First-principles data

Calculations on a neutral selenium vacancy in ordered BeTe0.25Se0.75 (space group P-43m) (32-atom cell, from the pure elements) with r²SCAN yield a formation energy E_f of 5.27 eV.
With LDA, we obtain for a neutral phosphorus vacancy (next to 1 Al and 3 Ga) in Ga3Al3P2As4 (space group P3m1) (36-atom cell, from the pure elements) (remark: doubtful: it includes the strain energy of another functional's geometry) a formation energy E_f of 3.72 eV.
Calculations on a neutral oxygen vacancy in cubic double perovskite Ba2MgWO6 (30-atom cell, from the pure elements) with PBEsol yield a formation energy E_f of 6.25 eV.
Calculations on a neutral germanium interstitial in ordered Sn0.25Si0.25Ge0.5 (space group R3m) (28-atom cell, from the pure elements) with PBE (remark: doubtful: it includes the strain energy of another functional's geometry) yield a formation energy E_f of 2.58 eV.
With r²SCAN, we obtain for a neutral Sb interstitial in GaAl4Sb5 (space group Cm) (30-atom cell, from the pure elements) (remark: doubtful: it includes the strain energy of another functional's geometry) a formation energy E_f of 3.33 eV.
With PBE, we obtain for a neutral magnesium interstitial in ordered Mg0.25Cd0.75S (space group Amm2) (32-atom cell, from the pure elements) a formation energy E_f of 1.53 eV.
Calculations on a neutral La-on-Sr antisite in Sr2LaRuO6 (space group R-3) (30-atom cell, from the pure elements) with MACE-MPA-0 (machine-learned potential) (remark: not the ground state) yield a formation energy E_f of -1.83 eV.
Calculations on a neutral S vacancy in WS2 (space group P63/mmc) (24-atom cell, W-rich) with PBEsol (remark: doubtful: it includes the strain energy of another functional's geometry) yield a formation energy E_f of 1.96 eV.
Calculations on a neutral germanium-on-magnesium antisite in MgGeO3 (space group C2/m) (30-atom cell, from the pure elements) with PBE yield a formation energy E_f of 4.84 eV.
Calculations on a neutral germanium vacancy in MoGeSi (space group I4mm) (27-atom cell, from the pure elements) with SevenNet-0 (machine-learned potential) yield a formation energy E_f of 0.63 eV.
With PBE+D3(BJ), we obtain for a neutral selenium vacancy (next to 3 W) in ordered W0.25Mo0.75S1.5Se0.5 (space group P3m1) (36-atom cell, from the pure elements) a formation energy E_f of 2.67 eV.
Calculations on a neutral selenium vacancy (site 3 of 3) in ordered MoSe1.5Te0.5 (space group P3m1) (under -1.5% of biaxial strain in the (0001) plane, 24-atom cell, from the pure elements) with PBE+D2 (remark: doubtful: it includes the strain energy of another functional's geometry) yield a formation energy E_f of 2.89 eV.
With LDA, we obtain for a neutral arsenic vacancy in CuPt-ordered GaP0.5As0.5 (28-atom cell, from the pure elements) (remark: doubtful: it includes the strain energy of another functional's geometry) a formation energy E_f of 3.35 eV.
With PBE+D3, we obtain for a neutral indium-on-antimony antisite in zinc-blende InSb (space group F-43m) (32-atom cell, Sb-rich) (remark: doubtful: it includes the strain energy of another functional's geometry) a formation energy E_f of 1.31 eV.
With RPBE, we obtain for neutral interstitial lithium in chalcopyrite CuGaTe2 (space group I-42d) (32-atom cell, from the pure elements) (remark: doubtful: it includes the strain energy of another functional's geometry) a formation energy E_f of 0.08 eV.
Calculations on a neutral tellurium interstitial in ordered HfS0.5SeTe0.5 (space group P3m1) (24-atom cell, from the pure elements) with rev-vdW-DF2 (remark: doubtful: it includes the strain energy of another functional's geometry) yield a formation energy E_f of 2.55 eV.
With PBE+D3(BJ), we obtain for a neutral cesium interstitial in Cs2HgGeCl6 (space group Amm2) (30-atom cell, from the pure elements) (remark: doubtful: it includes the strain energy of another functional's geometry) a formation energy E_f of -0.42 eV.
With SevenNet-l3i5 (machine-learned potential), we obtain for a neutral oxygen interstitial in Ba2AlTaO6 (space group P4/mmm) (30-atom cell, from the pure elements) a formation energy E_f of 0.96 eV.
Calculations on neutral interstitial copper in Zn2HfSnO6 (space group R3) (40-atom cell, from the pure elements) with PBEsol (remark: doubtful: it includes the strain energy of another functional's geometry) yield a formation energy E_f of 3.24 eV.
Calculations on a neutral copper-on-gallium antisite in ordered CuGa0.5Al0.5O2 (space group P-3m1) (under -1.2% of biaxial strain in the (0001) plane, 32-atom cell, from the pure elements) with MACE-MPA-0 (machine-learned potential) yield a formation energy E_f of 3.44 eV.
Calculations on a neutral Bi vacancy (site 3 of 3) in a sheet of Bi3SbS6 (30-atom cell, from the pure elements) with AM05 (remark: doubtful) yield a formation energy E_f of 2.88 eV.
With PET-OMat-S (machine-learned potential), we obtain for neutral interstitial hydrogen in Pb5Sn2S4Se3 (space group C2) (28-atom cell, from the pure elements) a formation energy E_f of 1.41 eV.
With PET-OMat-S (machine-learned potential), we obtain for a neutral bismuth-on-palladium antisite in HfPdBi (space group I4mm) (27-atom cell, from the pure elements) a formation energy E_f of 2.03 eV.
With MACE-MPA-0+D3(BJ) (machine-learned potential), we obtain for a neutral selenium vacancy (site 1 of 3) in ordered WS0.5Se1.5 (space group P3m1) (24-atom cell, from the pure elements) a formation energy E_f of 2.80 eV.
Calculations on a neutral selenium-on-palladium antisite in PdSe2 (space group Pbca) (24-atom cell, Se-rich) with rVV10 yield a formation energy E_f of 1.11 eV.
Calculations on a neutral hafnium vacancy in monoclinic HfO2 (space group P2_1/c) (24-atom cell, Hf-rich) with LDA (remark: doubtful: it includes the strain energy of another functional's geometry) yield a formation energy E_f of 17.46 eV.
Calculations on a neutral zinc vacancy (site 2 of 2) in ordered Zn0.75Cd0.25As2 (space group C222) (24-atom cell, from the pure elements) with PBEsol yield a formation energy E_f of 1.90 eV.
With PBEsol, we obtain for a neutral phosphorus vacancy (next to 1 Al and 3 Ga) in ordered Ga0.5Al0.5P (space group R3m) (under +4.5% of biaxial strain in the (0001) plane ({111} on the underlying cubic axes), 28-atom cell, from the pure elements) a formation energy E_f of 3.57 eV.
With PBEsol, we obtain for a neutral Mg-on-Ti antisite in inverse spinel Mg2TiO4 (space group Imma) (28-atom cell, from the pure elements) (remark: doubtful: it includes the strain energy of another functional's geometry) a formation energy E_f of 6.58 eV.
With PBE, we obtain for a neutral molybdenum vacancy (site 1 of 2) in NbMoN2 (space group P3m1) (32-atom cell, from the pure elements) a formation energy E_f of 2.23 eV.
Calculations on a neutral boron-on-phosphorus antisite in B12AsP (space group R3m) (56-atom cell, from the pure elements) with PBEsol yield a formation energy E_f of 4.34 eV.
With PET-MAD-S 1.6 (machine-learned potential), we obtain for a neutral phosphorus-on-gallium antisite in Ga4P3N (space group P-43m) (32-atom cell, from the pure elements) a formation energy E_f of 1.61 eV.